{"compound": "cubic Y2O3", "space_group": "Ia-3", "system": "N on O's site next to interstitial H, charge 0", "method": "r2SCAN", "Bader charge of Y (one atom 2.3 Å from the defect's centre) [e]": 2.16, "Bader charge of Y (mean over 2 atoms 2.4 Å from the defect's centre) [e]": 2.18, "Bader charge of O (one atom 2.6 Å from the defect's centre) [e]": -1.47, "Bader charge of O (one atom 2.9 Å from the defect's centre) [e]": -1.47, "Bader charge of Y (one atom 2.9 Å from the defect's centre) [e]": 2.20, "Bader charge of O (one atom 3.0 Å from the defect's centre) [e]": -1.47}